First-principles data

Task: estimate the SCAN result for PbSiGe$_4$ (#9) (remark: doubtful: it includes the strain energy of another functional's geometry).
Answer: energy of mixing ΔE$_{mix}$ (reference states: PbGe$_2$ and SiGe$_2$, both in space group Imm2) 20.45 meV per atom

Q: What does MVS give for Ca$_6$ZrS$_8$ (#225)?
A: The theoretical lowest direct band-gap energy E$_{dir}$ is 2.681 eV.